{"formula": "Cr3As", "sg": "Pm-3n", "xc": "r2SCAN", "density [g/cm³]": 7.31, "energy above competing phases [meV/atom]": 271, "cohesive energy [eV/atom]": 3.26, "states at Fermi level [per eV per atom]": 0.59}
{"formula": "LiAlSbN3", "sg": "P21", "xc": "r2SCAN+rVV10", "density [g/cm³]": 4.49, "energy above competing phases [meV/atom]": 133, "cohesive energy [eV/atom]": 4.36}
{"formula": "3R-ZrCl2", "sg": "R3m", "xc": "r2SCAN+rVV10", "density [g/cm³]": 4.19, "energy above competing phases [meV/atom]": -108, "cohesive energy [eV/atom]": 4.91}
{"formula": "CdAs", "sg": "Pbca", "xc": "r2SCAN+rVV10", "density [g/cm³]": 6.61, "energy above competing phases [meV/atom]": -2, "cohesive energy [eV/atom]": 2.34, "observed": "density 6.63 g/cm³ (orthorhombic)"}
{"formula": "Na3TaTe4", "sg": "I-43m", "xc": "r2SCAN+rVV10", "density [g/cm³]": 5.00, "cohesive energy [eV/atom]": 3.46}
{"formula": "Sr3Sc2O5I2", "sg": "I4/mmm", "xc": "r2SCAN+rVV10", "density [g/cm³]": 4.85, "energy above competing phases [meV/atom]": 4, "cohesive energy [eV/atom]": 5.79}
{"formula": "RaThTe4", "sg": "P21", "xc": "r2SCAN+rVV10", "density [g/cm³]": 7.69, "energy above competing phases [meV/atom]": 6, "cohesive energy [eV/atom]": 4.44}
{"formula": "Ba2ZrN2Cl2", "sg": "I4/mmm", "xc": "r2SCAN+rVV10", "density [g/cm³]": 5.10, "energy above competing phases [meV/atom]": 149, "cohesive energy [eV/atom]": 5.30}